Calculated properties

amorphous In-Ga oxide (In:Ga = 2:1), O atom (neighbours Ga at 1.87 Å (which has 4 O), Ga at 1.91 Å (4 O), In at 2.33 Å (6 O), In at 2.37 Å (7 O); 3.96 Å from the defect) at an O vacancy (charge 0; the missing O was bonded to 3 In and 1 Ga; nearest metals In at 2.0 Å, In at 2.1 Å, In at 2.1 Å, Ga at 2.3 Å and Ga at 4.0 Å), 1 eV broadening, energy scale calibrated to ZnO's measured peak by LAK with a full core hole on r2SCAN geometries (remark: such values missed their lab check; a learned potential made the glass; it may ionize in a larger cell) → O K-edge onset energy (σ = 0.25 Mb) 532.24 eV, E_centroid (O K-edge XAS, 528–548 eV) 538.78 eV, photon energy of the 1st of 4 absorption maxima at the oxygen K edge 533.8 eV, O K-edge XAS peak position (peak 2 of 4) 536.7 eV, O K-edge XAS peak energy E_peak (3rd of 4) 541.7 eV, O K-edge XANES peak energy (peak 4 of 4) 546.3 eV
amorphous mixed oxide of indium, gallium and zinc in the atomic proportions 2:3:1, O atom (neighbours Ga at 1.81 Å (which has 4 O), Ga at 1.85 Å (3 O), In at 2.24 Å (6 O); 3.26 Å from the defect) at an O vacancy (charge 0; the missing O was bonded to 1 In and 2 Ga; nearest metals Ga at 1.7 Å, Ga at 1.8 Å, In at 2.6 Å, In at 3.2 Å and Zn at 3.5 Å), 1 eV broadening, energies calibrated against the measured ZnO peak by r2SCAN with a full core hole (remark: such values missed their lab check; a learned potential made the glass) → O K-edge onset energy (σ = 0.25 Mb) 532.21 eV, E_centroid (O K-edge XAS, 528–548 eV) 538.68 eV, photon energy of the 1st of 2 absorption maxima at the oxygen K edge 534.1 eV, O K-edge XAS peak position (peak 2 of 2) 537.0 eV
amorphous mixed oxide of indium, gallium and zinc in the atomic proportions 1:4:1, O atom (of a hydroxyl; neighbours Ga at 1.94 Å (which has 4 O), Zn at 2.04 Å (4 O); H at 0.970 Å; 0.97 Å from the defect) at interstitial H (charge +1; as a hydroxyl; nearest metals Ga at 2.5 Å, Zn at 2.5 Å, In at 3.0 Å, Ga at 3.4 Å and In at 3.4 Å), 1 eV broadening, energies calibrated against the measured ZnO peak by r2SCAN with a full core hole (remark: such values missed their lab check; a learned potential made the glass) → O K-edge onset energy (σ = 0.25 Mb) 533.91 eV, E_centroid (O K-edge XAS, 528–548 eV) 539.34 eV, photon energy of the 1st of 2 absorption maxima at the oxygen K edge 536.6 eV, O K-edge XAS peak position (peak 2 of 2) 539.9 eV
amorphous indium zinc oxide with an atomic In:Zn ratio of 2:1, O atom (neighbours Zn at 1.98 Å (which has 4 O), Zn at 2.00 Å (4 O), Zn at 2.16 Å (4 O), In at 2.20 Å (5 O); 1.61 Å from the defect) at an O vacancy (charge +2; the missing O was bonded to 1 In and 3 Zn; nearest metals Zn at 1.8 Å, Zn at 2.0 Å, In at 2.7 Å, Zn at 2.7 Å and In at 3.3 Å), 1 eV broadening, energies calibrated against the measured ZnO peak by LAK with a full core hole on r2SCAN geometries (remark: such values missed their lab check; a learned potential made the glass) → O K-edge onset energy (σ = 0.25 Mb) 531.73 eV, E_centroid (O K-edge XAS, 528–548 eV) 538.01 eV, photon energy of the 1st of 2 absorption maxima at the oxygen K edge 533.8 eV, O K-edge XAS peak position (peak 2 of 2) 537.2 eV